According to optB88-vdW, Pb3S2Se (space group P-3m1) has a single-crystal elastic constant C33 of 79.94 GPa, a single-crystal elastic constant C44 of 46.95 GPa, a Hill-averaged Poisson ratio of 0.267, a polycrystalline longitudinal sound velocity of 3.550 km s⁻¹, a polycrystalline transverse sound velocity of 2.002 km s⁻¹ and a Θ_D (elastic) of 219.1 K.

According to PBE0@PBE, YAlN2 (space group R-3m) has a computed minimum vertical band gap of 4.056 eV.